Calculated properties

[DFT-PBEsol] Ba2Zn3CdO6 (space group C2): lowest zone-centre optic mode frequency (negative when imaginary) = 59.15 cm⁻¹